Calculated properties

r2SCAN on HSE06 geometries predicts that a missing O atom paired with Hf-site In in monoclinic hafnium(IV) oxide (charge +2, spin 1/2, on the O site with 3 Hf at a mean 2.08 Å, about C1 symmetry, nucleus: Hf with 7 O at 2.06 to 2.24 Å, 3.38 Å from the atom with the most spin) has a net spin on the atom (in its Voronoi cell) of -0.003 electrons.
DD-PBE0 on HSE06 geometries gives Si-site Mg in 4H-carborundum (4H polytype, charge 0, spin 1, on the quasi-cubic site of Si, about Cs symmetry, nucleus: Si with 4 C at 1.85 to 1.89 Å, 1.85 Å from the atom with the most spin, mean of 2 alike) a net spin on the atom (in its Voronoi cell) of 0.005 electrons.
DD-PBE0 on HSE06 geometries gives C at an interstitial site paired with Sb at a substitutional site in diamond cubic elemental silicon (Fd3̄m) (charge 0, spin 1/2, about Cs symmetry, nucleus: Si with 1 C at 1.80 Å and 3 Si at 2.33 to 2.41 Å, 3.08 Å from the atom with the most spin) a net spin on the atom (in its Voronoi cell) of 0.015 electrons.
PBEsol on HSE06 geometries predicts that N-site As in wurtzite aluminium nitride (P6₃mc) (charge +1, spin 1/2, about C3v symmetry, nucleus: Al with 4 N at 1.86 to 1.93 Å, 4.77 Å from the atom with the most spin, mean of 3 alike) has a net spin on the atom (in its Voronoi cell) of 0.007 electrons.
HSE06 predicts that a missing O atom in rutile titanium(IV) oxide (P4₂/mnm) (charge 0, spin 1, about C1 symmetry, nucleus: Ti with 6 O at 2.00 to 2.03 Å, with the most spin) has a net spin on the atom (in its Voronoi cell) of 0.721 electrons, a net s spin on the atom (in its PAW sphere) of 0.006 electrons, a net p spin on the atom (in its PAW sphere) of 0.006 electrons and a net d spin on the atom (in its PAW sphere) of 0.701 electrons.
PBEsol on HSE06 geometries gives Pt at an interstitial site in β-trisilicon tetranitride (P6₃/m) (charge -1, spin 1/2, about C3h symmetry, nucleus: Si with 4 N at 1.72 to 1.74 Å, 3.97 Å from the atom with the most spin, mean of 6 alike) (remark: this charge is never the stable one) a net spin on the atom (in its Voronoi cell) of 0.003 electrons.
r2SCAN on HSE06 geometries gives H at an interstitial site paired with O-site C in α-aluminum(III) oxide (charge 0, spin 1/2, about C1 symmetry, nucleus: C with 1 H at 1.09 Å and 4 Al at 1.96 to 2.08 Å, part of the defect and with the most spin) a net spin on the atom (in its Voronoi cell) of 0.656 electrons.
HSE06 predicts that a missing As atom in zinc-blende gallium monoarsenide (charge 0, spin 1/2, about Cs symmetry, nucleus: Ga with 3 As at 2.50 to 2.63 Å and 1 Ga at 2.90 Å, 3.59 Å from the atom with the most spin, mean of 2 alike) (remark: this charge is never the stable one) has a net spin on the atom (in its Voronoi cell) of 0.046 electrons, a net s spin on the atom (in its PAW sphere) of 0.015 electrons, a net p spin on the atom (in its PAW sphere) of 0.009 electrons and a net d spin on the atom (in its PAW sphere) of 0.007 electrons.
r2SCAN on HSE06 geometries predicts that Fe on Si's site in Si2N2O (Cmc21) (charge -2, spin 2, about C1 symmetry, nucleus: Si with 1 O at 1.65 Å and 3 N at 1.65 to 1.75 Å, 3.06 Å from the atom with the most spin) has a net spin on the atom (in its Voronoi cell) of 0.011 electrons.
PBEsol on HSE06 geometries gives a missing Si atom paired with a missing Ge atom in zinc-blende Si₀.₅Ge₀.₅ (an ordered alloy, charge -1, spin 1/2, about C1 symmetry, nucleus: Ge with 4 Si at 2.41 to 2.60 Å, 5.32 Å from the atom with the most spin) (remark: the ground state is unsure; sensitive to the k-mesh) a net spin on the atom (in its Voronoi cell) of 0.034 electrons.
r2SCAN on HSE06 geometries predicts that a missing Ga atom paired with Ga-site Fe in alpha-gallium mononitride (charge -2, spin 3, about C1 symmetry, nucleus: N with 1 Fe at 1.84 Å and 2 Ga at 1.86 to 1.87 Å, 1.84 Å from the atom with the most spin) has a net spin on the atom (in its Voronoi cell) of 0.368 electrons.
PBEsol on HSE06 geometries gives Si-site Fe in quartz (silicon(IV) oxide) (P3₂21) (charge 0, spin 2, about C2 symmetry, nucleus: Si with 4 O at 1.60 to 1.62 Å, 3.2 Å from the atom with the most spin, mean of 2 alike) a net spin on the atom (in its Voronoi cell) of 0.018 electrons.
DD-PBE0 on HSE06 geometries predicts that O at an interstitial site paired with a vacancy in α-germanium (at the measured lattice, charge -1, spin 1/2, about Cs symmetry, nucleus: Ge with 4 Ge at 2.45 to 2.48 Å, 6.5 Å from the atom with the most spin) (remark: probably depends on the cell's size; sensitive to the k-mesh) has a net spin on the atom (in its Voronoi cell) of 0.014 electrons.
HSE06 gives Hf on In's site next to a vacancy of In in InGaZnO4 (P2/m) (Ga and Zn ordered in rows, charge -1, spin 1/2, on the In site with 6 O at a mean 2.19 Å and the In site with 6 O at a mean 2.19 Å, about C1 symmetry, nucleus: In with 6 O at 2.14 to 2.22 Å, 5.07 Å from the atom with the most spin) a net spin on the atom (in its Voronoi cell) of 0.000 electrons.
HSE06 predicts that H at an interstitial site paired with a missing O atom in hafnon (hafnium(IV) silicate) (charge 0, spin 1/2, about Cs symmetry, nucleus: Hf with 7 O at 2.12 to 2.25 Å, with the most spin) (remark: this charge is never the stable one) has a net spin on the atom (in its Voronoi cell) of 0.305 electrons, a net s spin on the atom (in its PAW sphere) of 0.004 electrons, a net p spin on the atom (in its PAW sphere) of 0.006 electrons and a net d spin on the atom (in its PAW sphere) of 0.266 electrons.
DD-PBE0 on HSE06 geometries predicts that Cu on In's site in bixbyite In2O3 (Ia-3) (charge 0, spin 1, on the In site with 6 O at a mean 2.18 Å, about S6 symmetry, nucleus: Cu with 6 O at 2.05 to 2.06 Å, part of the defect and with the most spin) has a net spin on the atom (in its Voronoi cell) of 1.019 electrons.
DD-PBE0 on HSE06 geometries gives a missing In atom in zinc-blende indium monophosphide (F4̄3m) (charge -1, spin 1, about C2v symmetry, nucleus: In with 4 P at 2.55 to 2.57 Å, 2.56 Å from the atom with the most spin, mean of 6 alike) (remark: a lower, rearranged state exists; the ground state is unsure) a net spin on the atom (in its Voronoi cell) of 0.006 electrons.
r2SCAN on HSE06 geometries gives Hf-site Si in ordered Hf₀.₅Zr₀.₅O₂ (Pc) (polar orthorhombic phase, Hf and Zr in alternate (001) planes, charge +1, spin 1/2, about C1 symmetry, nucleus: Hf with 7 O at 2.08 to 2.22 Å, 3.49 Å from the atom with the most spin) a net spin on the atom (in its Voronoi cell) of -0.002 electrons.